Simulation summary

Calculations on Ag4Sn2Se5 (space group R-3m) with BLYP yield a density of states within about 0.4 eV of the Fermi level of 0.473 states/eV per atom.